First-principles data

Calculations on the (010) facet of C54-TiSi2 (slab thickness = 10.2 Å) with DFT-LDA yield a density of states N(E) averaged over approximately E_F ± 0.2 eV of 0.569 states/eV per atom.
With DFT-LDA, we obtain for a sheet of Td-WTe2 (N = 2 layers) a density of states N(E) averaged over approximately E_F ± 0.2 eV of 0.172 states/eV per atom.
With WC, we obtain for the (110) facet of fluorite-type ScH2 (space group Fm-3m, cubic) (slab thickness = 10.0 Å) a density of states N(E) averaged over approximately E_F ± 0.2 eV of 0.267 states/eV per atom.
Calculations on a sheet of monoclinic MoReS4 (molybdenum rhenium sulfide) (space group Cm, monoclinic) (1L nanosheet) with rev-vdW-DF2 yield a density of states N(E) averaged over approximately E_F ± 0.2 eV of 0.506 states/eV per atom.
Calculations on the (100) facet of tetragonal TiNbO4 (titanium niobium oxide) (space group I-4m2, tetragonal) (slab thickness = 5.9 Å) with r2SCAN+rVV10 yield a density of states N(E) averaged over approximately E_F ± 0.2 eV of 0.248 states/eV per atom, an electron spin polarization in an energy window around E_F of 38.92 % and a highest spin magnetic moment among all atomic sites of 0.148 μ_B.
Calculations on the (110) facet of tetragonal intermetallic CoPtNi (space group I4mm, tetragonal) (slab thickness = 7.4 Å) with GGA-PBEsol yield a density of states N(E) averaged over approximately E_F ± 0.2 eV of 1.229 states/eV per atom, an electron spin polarization in an energy window around E_F of -60.27 % and a highest spin magnetic moment among all atomic sites of 1.948 μ_B.
With GGA-PBEsol, we obtain for trigonal InAl2N2As (space group P3m1, trigonal) a density of states N(E) averaged over approximately E_F ± 0.2 eV of 0.138 states/eV per atom.
With PBE+D3(BJ), we obtain for ReSTe (space group P63mc) a density of states N(E) averaged over approximately E_F ± 0.2 eV of 0.765 states/eV per atom, a Hill-averaged shear modulus G_H of 33.79 GPa, a Young's modulus E in the Hill approximation of 84.96 GPa, an elastic constant C11 of 143.4 GPa, an elastic constant C12 of 27.53 GPa and an elastic constant C13 of 34.84 GPa.
With GGA-PBE, we obtain for the (010) surface of FeB-type TiSi (space group Pnma) (3.6 Å film) a density of states N(E) averaged over approximately E_F ± 0.2 eV of 0.856 states/eV per atom.
Calculations on a (100) film of CaCO (about 9 Å thick, with B for the outermost C) with GGA-PBE yield a density of states N(E) averaged over approximately E_F ± 0.2 eV of 0.474 states/eV per atom.
With GGA-PBEsol, we obtain for the (001) surface of rutile CrO2 (space group P42/mnm) (7.2 Å film) (remark: doubtful) a density of states N(E) averaged over approximately E_F ± 0.2 eV of 0.167 states/eV per atom and a highest spin magnetic moment among all atomic sites of 1.974 μ_B.
Calculations on the (111) surface of fluorite-type CoSi2 (space group Fm-3m) (18.4 Å film) with GGA-PBEsol yield a density of states N(E) averaged over approximately E_F ± 0.2 eV of 0.477 states/eV per atom.
Calculations on the (11-20) facet of hexagonal MoN (molybdenum nitride) (space group P6_3/mmc, hexagonal) (slab thickness = 7.0 Å) with GGA-PBE yield a density of states N(E) averaged over approximately E_F ± 0.2 eV of 0.591 states/eV per atom.
With SCAN, we obtain for the (11-20) surface of MoIr (space group P-6m2) (9.6 Å film) a density of states N(E) averaged over approximately E_F ± 0.2 eV of 0.903 states/eV per atom.
Calculations on the (11-20) surface of RuCoNi (space group P3m1) (5.2 Å film) with GGA-PBEsol yield a density of states N(E) averaged over approximately E_F ± 0.2 eV of 1.730 states/eV per atom, an electron spin polarization in an energy window around E_F of -22.27 % and a highest spin magnetic moment among all atomic sites of 1.792 μ_B.
With optB88-vdW, we obtain for the (100) facet of tetragonal intermetallic ZrCuInBi (space group P4/nmm, tetragonal) (slab thickness = 4.2 Å) a density of states N(E) averaged over approximately E_F ± 0.2 eV of 0.506 states/eV per atom.
With GGA-PBEsol, we obtain for the (100) facet of tetragonal YCu2Ge2 (yttrium copper germanide) (space group I4/mmm, tetragonal) (slab thickness = 6.0 Å) a density of states N(E) averaged over approximately E_F ± 0.2 eV of 0.561 states/eV per atom.
With r2SCAN meta-GGA, we obtain for NiAs-type SnCu (space group P6_3/mmc, hexagonal) a density of states N(E) averaged over approximately E_F ± 0.2 eV of 0.298 states/eV per atom and an average electron speed at the Fermi level of 11.73 10⁵ m/s.
Calculations on cubic VPtSi (vanadium platinum silicide) (space group F-43m, cubic) with GGA-PBEsol yield a density of states N(E) averaged over approximately E_F ± 0.2 eV of 0.789 states/eV per atom, an electron spin polarization in an energy window around E_F of 94.42 % and a highest spin magnetic moment among all atomic sites of 1.003 μ_B.
Calculations on a sheet of monoclinic HfTaSe4 (hafnium tantalum selenide) (space group C2/m, monoclinic) (N = 3 layers) with PBE+D3(BJ) yield a density of states N(E) averaged over approximately E_F ± 0.2 eV of 0.381 states/eV per atom.
With r2SCAN meta-GGA, we obtain for the (11-20) surface of NbWMo (space group P3m1) (4.5 Å film) a density of states N(E) averaged over approximately E_F ± 0.2 eV of 1.040 states/eV per atom.
With DFT-LDA, we obtain for the (11-20) facet of trigonal intermetallic AuCuSn2 (space group P-3m1, trigonal) (slab thickness = 4.3 Å) a density of states N(E) averaged over approximately E_F ± 0.2 eV of 0.515 states/eV per atom.
With vdW-DF-C09, we obtain for tetragonal BaNi2P2 (barium nickel phosphide) (space group I4/mmm, tetragonal) a density of states N(E) averaged over approximately E_F ± 0.2 eV of 0.730 states/eV per atom.
With DFT-LDA, we obtain for the (001) surface of Pt2GeSi (space group P21/c) (3.7 Å film) a density of states N(E) averaged over approximately E_F ± 0.2 eV of 0.569 states/eV per atom.